Calculated properties

| Crystal | Symmetry | Method | Result |
|---|---|---|---|
| NaScSeS | R3m | r2SCAN meta-GGA | m_e* (∥ ab) 0.63 m_e; m_e* along c 1.1 m_e |
| Rb3K3CoF8 | R-3m | r²SCAN+U | m_e* (∥ ab) 0.61 m_e; m_e* along c 0.68 m_e |
| NaLaNiWO6 | P2_1/m | r²SCAN+U | electron effective mass along the b axis 2.6 m_e; effective mass of conduction electrons along a direction inclined 20° to the reciprocal lattice vector a* 16 m_e; electron m* at 20° relative to the c axis 33 m_e |
| Sr3Cu2Cd2As4 | P-3m1 | r2SCAN meta-GGA | m_e* (∥ ab) 0.31 m_e; m_e* along c 0.46 m_e |
| Rb5NaF6 | C2/m | r2SCAN meta-GGA | electron effective mass along the b axis 0.51 m_e; electron mass transverse to that direction 0.50 m_e |
| SrYb(CN2)Br2 | Cm | r2SCAN meta-GGA | electron effective mass along the b axis 0.37 m_e; [101]-direction electron mass 0.43 m_e; electron mass 16° off the [10−1] direction 0.63 m_e |
| Ba2CuTeS5 | Cmc2_1 | r²SCAN+rVV10 | effective electron mass in the a direction 0.86 m_e; m_e* along c 1.2 m_e; electron effective mass along the b axis 13 m_e |
| Ac(OH)3 | P63/m | r2SCAN meta-GGA | m_e* (∥ ab) 0.54 m_e; m_e* along c 0.48 m_e |